pristine NiAl(110), ordered monolayer of the sulfonic acid C6H6O3S (R-SO3H → RSO3* + ½ H2, R = phenyl), grafting density 3.46 molecules/nm², 2 per simulation cell by optB88-vdW on rev-vdW-DF2 geometries (remark: not checked against measurements; noisy by about 0.05 eV) → work function of the bare surface 4.89 eV
clean Al(111), ordered monolayer of the amine C6H7N (R-NH2 → RNH2*, R = phenyl), grafting density 3.63 molecules/nm², 1 per simulation cell by r²SCAN+rVV10 on rev-vdW-DF2 geometries (remark: not checked against measurements) → work function of the bare surface 4.17 eV